First-principles data

Crystal	Space group	Functional	Result
Fe₆NiP₄ (iron nickel phosphide)	P-6m2	r2SCAN + spin-orbit coupling	Ni orbital moment for magnetization along [120] 0.020 μ_B
intermetallic Zr₂CoCuZn	P2₁/m	r2SCAN + spin-orbit coupling	orbital contribution to the Co magnetic moment with spins oriented along [0.96 0 1] 0.045 μ_B
MoFe2B4	Immm	r2SCAN + spin-orbit coupling	orbital contribution to the Fe magnetic moment with spins oriented along [0 1 −0.17] 0.035 μ_B; m_orb(Fe) for M ∥ a 0.027 μ_B
MnNi5Te	P4/mmm	r2SCAN + spin-orbit coupling	orbital magnetic moment of manganese with spins along c 0.013 μ_B; m_orb(Mn) for M ∥ a 0.010 μ_B
intermetallic ScTiCo₄Al₂	P4/mmm	r2SCAN + spin-orbit coupling	Co orbital moment for magnetization along [1 −1 0] 0.036 μ_B; orbital magnetic moment of cobalt with spins along c 0.036 μ_B
intermetallic V₄Co₅	I4/mmm	r2SCAN + spin-orbit coupling	orbital magnetic moment of vanadium with spins along c 0.002 μ_B
Pt2FeGa	P4/mmm	r2SCAN + spin-orbit coupling	orbital magnetic moment of iron with spins along c 0.057 μ_B; m_orb(Fe) for M ∥ a 0.020 μ_B
potassium hexachlorotechnetate	Fm-3m	r2SCAN + spin-orbit coupling	orbital magnetic moment of technetium with spins along c -0.019 μ_B; m_orb(Tc) for M ∥ a -0.019 μ_B
Ti₂Mn₃Si (titanium manganese silicide)	P6₃/mmc	r2SCAN + spin-orbit coupling	orbital magnetic moment of manganese with spins along c 0.009 μ_B; Ti orbital moment for magnetization along the b axis -0.011 μ_B; Mn orbital moment for magnetization along the b axis 0.009 μ_B
Fe3Ni4Ir	C2/m	r2SCAN + spin-orbit coupling	orbital contribution to the Ir magnetic moment with spins oriented along [1 0 −0.27] 0.103 μ_B; orbital contribution to the Ir magnetic moment with spins oriented along [0.55 0 1] 0.101 μ_B
intermetallic MnPtAu₂	I4/mmm	r2SCAN + spin-orbit coupling	orbital magnetic moment of manganese with spins along c 0.020 μ_B; orbital magnetic moment of platinum with spins along c 0.039 μ_B; m_orb(Pt) for M ∥ a 0.026 μ_B
Cr₂FeB₂ (chromium iron boride)	Cmmm	r2SCAN + spin-orbit coupling	orbital contribution to the Fe magnetic moment with spins oriented along [1 −0.04 0] 0.046 μ_B; orbital magnetic moment of iron with spins along c 0.043 μ_B
intermetallic Zr₂FeZn	P4/mmm	r2SCAN + spin-orbit coupling	orbital magnetic moment of zirconium with spins along c -0.017 μ_B; m_orb(Zr) for M ∥ a -0.016 μ_B; m_orb(Fe) for M ∥ a 0.035 μ_B
Mn2Al5	C2/m	r2SCAN + spin-orbit coupling	orbital contribution to the Mn magnetic moment with spins oriented along [1 0 0.08] 0.021 μ_B; orbital contribution to the Mn magnetic moment with spins oriented along [0.10 0 1] 0.017 μ_B
intermetallic VZn₂	Cmcm	r2SCAN + spin-orbit coupling	orbital contribution to the V magnetic moment with spins oriented along [0.19 1 0] -0.021 μ_B
Y2CoGe	Amm2	r2SCAN + spin-orbit coupling	m_orb(Ge) for M ∥ a 0.005 μ_B
intermetallic Sr₂CoIr₂	Immm	r2SCAN + spin-orbit coupling	orbital contribution to the Co magnetic moment with spins oriented along [1 0.06 0] 0.069 μ_B
Fe₂Mn₂Cr₂GeSi	P-4m2	r2SCAN + spin-orbit coupling	orbital magnetic moment of manganese with spins along c 0.019 μ_B; orbital magnetic moment of iron with spins along c 0.056 μ_B; orbital magnetic moment of germanium with spins along c -0.002 μ_B; m_orb(Mn) for M ∥ a 0.014 μ_B; m_orb(Fe) for M ∥ a 0.052 μ_B; m_orb(Ge) for M ∥ a 0.001 μ_B
intermetallic ScCo₂Ga₃	Cmcm	r2SCAN + spin-orbit coupling	m_orb(Co) for M ∥ a 0.048 μ_B; Co orbital moment for magnetization along the b axis 0.035 μ_B
intermetallic Ti₈Mo₂Fe	C2/m	r2SCAN + spin-orbit coupling	orbital contribution to the Mo magnetic moment with spins oriented along [−0.01 0 1] 0.002 μ_B; orbital contribution to the Fe magnetic moment with spins oriented along [−0.01 0 1] 0.025 μ_B; Mo orbital moment for magnetization along [403] 0.002 μ_B; Fe orbital moment for magnetization along [403] 0.030 μ_B
NbVO₄ (niobium vanadium oxide)	C2/m	r2SCAN + spin-orbit coupling	orbital contribution to the Nb magnetic moment with spins oriented along [−0.35 −0.10 1] -0.003 μ_B; orbital contribution to the V magnetic moment with spins oriented along [−0.35 −0.10 1] -0.035 μ_B; orbital contribution to the Nb magnetic moment with spins oriented along [−0.02 1 0] -0.003 μ_B; orbital contribution to the V magnetic moment with spins oriented along [−0.02 1 0] -0.040 μ_B
intermetallic Zr₂Co₃Ru	P6₃/mmc	r2SCAN + spin-orbit coupling	orbital magnetic moment of zirconium with spins along c -0.014 μ_B; m_orb(Zr) for M ∥ a -0.014 μ_B; m_orb(Ru) for M ∥ a -0.001 μ_B
intermetallic NiPt₆Au	P4/mmm	r2SCAN + spin-orbit coupling	orbital magnetic moment of nickel with spins along c 0.032 μ_B; m_orb(Ni) for M ∥ a 0.025 μ_B
VMnRuGa	F-43m	r2SCAN + spin-orbit coupling	Mn orbital moment for magnetization along [1 −1 1] 0.027 μ_B; Ru orbital moment for magnetization along [1 −1 1] 0.014 μ_B; Mn orbital moment for magnetization along [110] 0.020 μ_B; Ru orbital moment for magnetization along [110] 0.010 μ_B
intermetallic VFeRh₂	P4/mmm	r2SCAN + spin-orbit coupling	orbital magnetic moment of iron with spins along c 0.053 μ_B; orbital magnetic moment of rhodium with spins along c 0.027 μ_B; m_orb(Fe) for M ∥ a 0.055 μ_B; m_orb(Rh) for M ∥ a 0.034 μ_B
intermetallic NbMnPd₁₄	P4/mmm	r2SCAN + spin-orbit coupling	orbital magnetic moment of manganese with spins along c 0.015 μ_B; m_orb(Nb) for M ∥ a 0.002 μ_B; m_orb(Mn) for M ∥ a 0.016 μ_B
intermetallic VFe₂Ir	P4/mmm	r2SCAN + spin-orbit coupling	orbital magnetic moment of vanadium with spins along c -0.050 μ_B; orbital magnetic moment of iron with spins along c 0.074 μ_B; orbital magnetic moment of iridium with spins along c 0.078 μ_B; m_orb(V) for M ∥ a -0.032 μ_B; m_orb(Fe) for M ∥ a 0.082 μ_B; m_orb(Ir) for M ∥ a 0.064 μ_B
ferric arsenate	P6₄22	r2SCAN + spin-orbit coupling	orbital magnetic moment of iron with spins along c 0.013 μ_B; m_orb(Fe) for M ∥ a 0.013 μ_B
Cr₂Ni₉Sb (chromium nickel antimonide)	P4/mmm	r2SCAN + spin-orbit coupling	orbital magnetic moment of chromium with spins along c 0.009 μ_B; m_orb(Cr) for M ∥ a 0.006 μ_B
intermetallic TiFeIr₂	P4/mmm	r2SCAN + spin-orbit coupling	orbital magnetic moment of iron with spins along c 0.060 μ_B; m_orb(Fe) for M ∥ a 0.085 μ_B
MnTi3Te6	R-3	r2SCAN + spin-orbit coupling	orbital magnetic moment of manganese with spins along c 0.021 μ_B; orbital magnetic moment of tellurium with spins along c 0.001 μ_B; m_orb(Mn) for M ∥ a 0.039 μ_B; m_orb(Te) for M ∥ a 0.005 μ_B
CoIr3	Pmmn	r2SCAN + spin-orbit coupling	m_orb(Co) for M ∥ a 0.075 μ_B; Co orbital moment for magnetization along the b axis 0.050 μ_B